| compound | system | functional | remark | wavenumber of the guest's highest vibration in the harmonic approximation (sheet immobilised) [1/cm] | harmonic wavenumber ν̃ of the 2nd highest guest mode (rigid membrane) [1/cm] |
|---|---|---|---|---|---|
| one O2 molecule on free-standing monolayer h-BN with a ten-atom hole (two fused rings) whose 8 rim atoms each carry one H | the relaxed defect's two sides differ, and one is called the upper, at the transition state for passing through | r2SCAN+rVV10 | the molecule can also react with the sheet | 1625 | 122 |